Q: What does PBEsol+SOC give for Nb3Co2Rh (#8) (under an applied pressure of 12 GPa)?
A: The calculated electronic band gap is 0.00 eV.

Task: estimate the hybrid DFT (HSE06) result for Rb2GeBr2I2 (I4/mmm).
Answer: calculated electronic band gap 1.75 eV